cubic PbSiO3 [#221], [001], [110] shear strain component = +4.5%; r²SCAN+D3(BJ); energy relative to the unstrained cell: 14.79 meV/atom; shear stress: 10.52 GPa
Sc2GeSb2Se7 [P-3m1], +1.5% biaxial strain in the (0001) plane, other dimensions held; rev-vdW-DF2; energy relative to the unstrained cell: 3.732 meV/atom; mean in-plane stress, positive in tension: 1.582 GPa
orthorhombic GeSi2 [#44], (001) biaxial strain, ε_∥ = +1.6%, ε_⊥ = 0; DFT-LDA; energy relative to the unstrained cell: 6.600 meV/atom; mean in-plane stress, positive in tension: 3.154 GPa
tetragonal Cd2SSe [#115], uniaxial [100] strain of -2%; DFT (PBE); energy relative to the unstrained cell: 1.809 meV/atom; uniaxial stress, positive in tension: -0.941 GPa
tetragonal SnTiBa2O6 [#123], ε_biax = -3% in the (001) plane; SevenNet-l3i5 (machine-learned potential); energy relative to the unstrained cell: 25.98 meV/atom; mean in-plane stress, positive in tension: -10.56 GPa
trigonal Sn2CuCo [#164], ε_biax = -2.4% in the (11-20) plane; PET-OMat-S (machine-learned potential); energy relative to the unstrained cell: 8.980 meV/atom; mean in-plane stress, positive in tension: -3.481 GPa
tetragonal SnSi3 [#115], uniaxial [110] strain of +1.5%; revPBE; energy relative to the unstrained cell: 1.537 meV/atom; uniaxial stress, positive in tension: 1.367 GPa
Co2PdNiGe4 [Pm], +2% uniaxial strain along [010], other dimensions held; PET-OMat-S (machine-learned potential); energy relative to the unstrained cell: 2.594 meV/atom; uniaxial stress, positive in tension: 2.880 GPa
rhombohedral ZnMg3Se4 [#166], [0001], [1-100] shear strain component = +6.75%; DFT (PBE); energy relative to the unstrained cell: 12.45 meV/atom; shear stress: 2.823 GPa
rhombohedral InGa2N3 [#146], uniaxial [0001] strain of +0.8%; GFN1-xTB (tight binding); energy relative to the unstrained cell: 0.422 meV/atom; uniaxial stress, positive in tension: 1.178 GPa
monoclinic InCu2ScO4 [#10], ε_biax = +1% in the (001) plane; revPBE; energy relative to the unstrained cell: 1.519 meV/atom; mean in-plane stress, positive in tension: 1.696 GPa
BaGa2As2 [P21/c], -1.2% biaxial strain in the (001) plane; DFT (PBE); energy relative to the unstrained cell: 1.211 meV/atom; mean in-plane stress, positive in tension: -0.596 GPa
rhombohedral Al2GaIn2P5 [#160], (10-10) biaxial strain, ε_∥ = +1%, ε_⊥ = 0; PET-MAD-S 1.6+D3(BJ) (machine-learned potential); energy relative to the unstrained cell: 2.532 meV/atom; mean in-plane stress, positive in tension: 1.764 GPa
trigonal Nb2TiCN2 [#156], uniaxial [11-20] strain of -2.4%; SevenNet-l3i5 (machine-learned potential); energy relative to the unstrained cell: 5.618 meV/atom; uniaxial stress, positive in tension: -7.094 GPa
orthorhombic GeWO5 [#51], uniaxial [100] strain of +1%; DFT-LDA; energy relative to the unstrained cell: 0.993 meV/atom; uniaxial stress, positive in tension: 2.971 GPa
monoclinic FeRuTe2Se2 [#10], ε_biax = +1.5% in the (100) plane; r2SCAN meta-GGA (remark: doubtful); energy relative to the unstrained cell: 6.240 meV/atom; mean in-plane stress, positive in tension: 3.357 GPa
rhombohedral Ga3AlO6 [#146], ε_biax = +1.5% in the (0001) plane; PET-OMat-S (machine-learned potential); energy relative to the unstrained cell: 5.923 meV/atom; mean in-plane stress, positive in tension: 6.381 GPa
zinc blende GaAs, uniaxial [110] strain of +3%; GFN1-xTB (tight binding); energy relative to the unstrained cell: 4.764 meV/atom; uniaxial stress, positive in tension: 2.088 GPa
trigonal HfSSe [#156], [1-100], [11-20] shear strain component = +3%; PET-MAD-S 1.6+D3(BJ) (machine-learned potential); energy relative to the unstrained cell: 3.443 meV/atom; shear stress: 1.544 GPa
monoclinic Ti7ZrN8 [#12], ε_biax = +0.5% in the (001) plane; PET-OMat-S (machine-learned potential); energy relative to the unstrained cell: 0.697 meV/atom; mean in-plane stress, positive in tension: 2.258 GPa
cubic Cu [#225], uniaxial [111] strain of +3%; PET-OMat-S (machine-learned potential); energy relative to the unstrained cell: 6.075 meV/atom; uniaxial stress, positive in tension: 5.406 GPa
ZrSSe [C2/m], +1.5% uniaxial strain along [010]; optB88-vdW; energy relative to the unstrained cell: 1.939 meV/atom; uniaxial stress, positive in tension: 1.668 GPa
HfZr2TaMo2 [Imm2], -1.5% biaxial strain in the (001) plane; SevenNet-l3i5 (machine-learned potential); energy relative to the unstrained cell: 4.995 meV/atom; mean in-plane stress, positive in tension: -2.784 GPa
cubic Si8Ge7C [#216], ε_biax = -1% in the (001) plane; PET-MAD-S 1.6 (machine-learned potential); energy relative to the unstrained cell: 1.791 meV/atom; mean in-plane stress, positive in tension: -1.503 GPa
rhombohedral NbTaAg2O6 [#146], ε_biax = -3% in the (0001) plane; PET-MAD-S 1.6 (machine-learned potential); energy relative to the unstrained cell: 18.92 meV/atom; mean in-plane stress, positive in tension: -8.747 GPa
HfSeTe, 2D sheet, isotropic in-plane strain of +2.4%; DFT (PBE); energy relative to the unstrained cell: 8.964 meV/atom; mean in-plane stress, positive in tension: 1.317 N/m
InGa2AlO6 [R3], -3% uniaxial strain along [0001]; MACE-MPA-0 (machine-learned potential); energy relative to the unstrained cell: 7.106 meV/atom; uniaxial stress, positive in tension: -7.285 GPa
orthorhombic Ti2ZrHfO8 [#21], uniaxial [010] strain of -3%; DFT (PBE); energy relative to the unstrained cell: 4.837 meV/atom; uniaxial stress, positive in tension: -3.813 GPa
monoclinic GaInPAs [#8], (001) biaxial strain, ε_∥ = -2.25%, ε_⊥ = 0; DFT (PBE); energy relative to the unstrained cell: 12.09 meV/atom; mean in-plane stress, positive in tension: -3.538 GPa
2H-WSe2 [P63/mmc], +2% uniaxial strain along [11-20]; GFN1-xTB (tight binding); energy relative to the unstrained cell: 3.936 meV/atom; uniaxial stress, positive in tension: 3.250 GPa
monoclinic Zn4CdMg3O8 [#6], (001) biaxial strain, ε_∥ = +3%, ε_⊥ = 0; DFT (PBE); energy relative to the unstrained cell: 17.71 meV/atom; mean in-plane stress, positive in tension: 7.147 GPa
tetragonal NiCoFe2 [#123], ε_biax = -2.25% in the (001) plane; MEAM (force field); energy relative to the unstrained cell: 3.152 meV/atom; mean in-plane stress, positive in tension: -1.677 GPa